Calculated properties

- Na2TlNbO4 [I-42m]: r2SCAN meta-GGA calculated widest gap in the density of states around EF 3.871 eV, calculated ε(lowest unoccupied) − ε(highest occupied) 3.871 eV
- BaH2SiP4O14 [P-1], N substituting for O (site 5 of 7), 3.57% N: DFT (PBEsol) net spin magnetic moment per cell 1 μB
- Ti3Cu2Al4 [C2/m], (010) facet, 4.2 Å thin film: PET-MAD-S 1.6 (machine-learned potential) surface energy per unit area 1.7 J m-2
- Cr2ZnC [R-3m], (11-20) facet, 8.4 Å thin film: DFT (PBEsol) WF 4.1 eV
- K3OBr [P4/mbm], (100) facet, 10.9 Å thin film: r2SCAN meta-GGA calculated minimum direct band gap 0.904 eV
- ZrSeTe [P63mc], 2D slab, layer count 5: HSE06+D3(BJ) valence band maximum below the vacuum level 5.1 eV
- ZrPtSi [P31m], Sn substituting for Si (next to 3 Pt and 6 Zr), 1 in 9: DFT (PBEsol) substitution energy E_sub 1.6 eV
- KIrSe2 [R-3m], (11-20) surface, 11.6 Å film: r2SCAN meta-GGA average nearest-neighbor distance ⟨dNN⟩ 2.650 angstrom, z_max − z_min of the slab's atomic positions 10.78 angstrom, minimum distance between any two atoms 2.377 angstrom